Calculated properties

formula, system, functional, remark, "overall free-energy barrier ΔG‡ (25 °C, largest climb from the reactants or any earlier minimum) [kJ/mol]"
the aqueous oxidation of the Ge-Ge bond of Ge(GeH3)2(OH)-GeH3 (a cluster model of germanium) by H2O2 with HF, "3 further explicit waters, etchant at 1 mol/L, its parts already together, an alternative to the lowest path found, one-step oxidation", LC-ωPBE-D3(BJ)/SMD//B3LYP-D4, this method missed its lab check; ωB97M-V's barriers for Ge and SiGe are far above those from measured etch rates, 171.6